compound  space group  case  theory  remark  mean atomic volume [Å3/atom]
Ca$_2$Sr$_2$SiGeO$_8$  C2, no. 5  -  DFT-r2SCAN  -  14.4
SnGaAgO$_4$  I-4, no. 82  -  DFT-HSE06  -  16.6
MoTiS$_3$Te  P3m1, no. 156  under an applied pressure of 4 GPa  DFT (LDA)  doubtful  17.6
RbKZn₂Sb₂  No. 164  -  PET-OMAD-S (machine-learned potential)  -  31.5
NiRhCaGe$_2$  I-4m2, no. 119  -  DFT-r2SCAN  -  17.1
La3O2S  P-3m1  -  DFT-PBEsol  -  18.9
W$_2$V$_5$Ta  I4/mmm, no. 139  -  HISS  -  14.2
CaCdSe2  R-3m  -  DFT-r2SCAN  -  24.7
In$_3$Sc$_2$La  P4/mmm, no. 123  -  r2SCAN+SOC  -  25.0
Zn$_3$HgTeS$_3$  Cm, no. 8  -  DFT-PBEsol  -  22.7
Al$_2$CoTi$_2$  P-1, no. 2  -  SevenNet-l3i5 (machine-learned potential)  -  14.6
Sn$_2$AuNi$_3$  P-3m1, no. 164  -  HISS  -  14.4
Ag$_2$Ca$_2$SeTeF$_2$  P4mm, no. 99  -  DFT-r2SCAN  -  19.6
Z-phase CrTaN  -  -  SCAN  -  10.9
Hf$_2$MgO$_5$  Cmcm, no. 63  -  MACE-MPA-0 (machine-learned potential)  -  13.6
CoRuMgSi  F-43m, no. 216  -  AM05  -  12.1